{"formula": "Ag", "sg": "Fm-3m", "case": "substitutional Mg on the Ag site at the 1/2⟨110⟩ edge dislocation, Burgers vector 1/2⟨110⟩, line along ⟨112⟩, glide plane (111), one defect per 9.9 Å of line", "xc": "GGA-PBEsol", "distance from Mg to its nearest atom (at the core) [Å]": 2.78, "Löwdin charge of Mg (at the core) [e]": 0.93, "distance of its best site from the core's centre [Å]": 4.8, "excess Voronoi volume of its best site in the clean core [%]": 5.6}
{"formula": "atomic Mg incorporated interstitially in a-C:H ([H] = 36 at.%)", "case": "charge +2, mean over cells' lowest sites", "xc": "r²SCAN", "remark": "this method missed its lab check; the glass is a bond-switching model; charge or spin leaves the guest in some cells", "distance from Mg to its nearest atom [Å]": 2.07}